Simulation summary

| formula | space group | method | E_form [eV atom⁻¹] |
|---|---|---|---|
| Cs2MgSnS4 | I-42m | DFT (PBEsol) | -1.05 |
| monoclinic In₅GaAs₂Sb₄ | Cm | PET-MAD-S 1.6 (machine-learned potential) | -0.27 |